DFT results

HSE06@PBE run on HfSO4, sheet (remark: doubtful: the step to a band edge, which was taken from another method's bands, may not hold here) finished: calculated min. direct gap = 0.728 eV